DFT results

Compound, System, Theory, Remark, E_elec(products) − E_elec(reactants) [eV], "ΔG_rxn (200 °C, each gas at 1 bar) [eV]", "ΔG_rxn (300 °C, each gas at 1 bar) [eV]", "ΔG_rxn (400 °C, each gas at 1 bar) [eV]"
reaction 103/5 CuAl(s) + Cu(hfac)(vtms)(g) → 12/5 Cu9Al4(s) + 2/3 Al2O3(s) + 23/12 Al4C3(s) + 2 AlF3(s) + SiC(s) + 13/4 CH4(g), "hfac: hexafluoroacetylacetonate, vtms: vinyltrimethylsilane, SiC5H12", RPBE//rev-vdW-DF2, "this method missed its lab check, putting depositions too far uphill", -21.01, -21.59, -21.64, -21.70
"reaction HfI₄(g) + 4/3 Si₃H₈(g) → HfSi₂(s) + 2 SiI₂(g) + 16/3 H₂(g), per HfI₄ consumed", -, rev-vdW-DF2, "this method missed its lab check, putting depositions too far uphill", 2.45, -0.47, -1.02, -1.57
the reaction WCl6(g) + 2 (CH3)2NNH2(g) → W(s) + 2 CH3NCH2(g) + N2(g) + 6 HCl(g), -, optB88-vdW//rev-vdW-DF2, "this method missed its lab check, putting depositions too far uphill", 2.57, -2.47, -3.35, -4.24
the reaction MoI4(g) + 2 SiH4(g) → MoSi2(s) + 4 H2(g) + 2 I2(g), -, optB88-vdW//rev-vdW-DF2, "this method missed its lab check, putting depositions too far uphill", -0.19, -1.68, -1.95, -2.24
reaction NiCp(NO)(g) → Ni(s) + 5/2 C2H2(g) + NO(g), -, RPBE//rev-vdW-DF2, "this method missed its lab check, putting depositions too far uphill", 5.84, 3.57, 3.16, 2.74
reaction Ru(dmpd)2(g) + 13 O3(g) → Ru(s) + 14 CO2(g) + 11 H2O(g), "dmpd: 2,4-dimethylpentadienyl", r2SCAN+rVV10//rev-vdW-DF2, "this method missed its lab check, putting depositions too far uphill", -103.42, -110.36, -111.92, -113.45
reaction Cu(hfac)(cod)(g) + 1/2 CH3CH2OH(g) → Cu(s) + Hhfac(g) + cod(g) + 1/2 CH3CHO(g), "Hhfac: hexafluoroacetylacetone (enol), cod: 1,5-cyclooctadiene, hfac: hexafluoroacetylacetonate", optB88-vdW//rev-vdW-DF2, "this method missed its lab check, putting depositions too far uphill", 0.53, -0.41, -0.58, -0.75
the reaction CoCp(CO)2(g) + 2 Al(C2H5)3(g) → CoAl(s) + AlCp(g) + 4 C2H4(g) + 2 C2H6(g) + 2 CO(g) + H2(g), -, r2SCAN+rVV10//rev-vdW-DF2, "this method missed its lab check, putting depositions too far uphill", 3.90, -0.91, -1.80, -2.67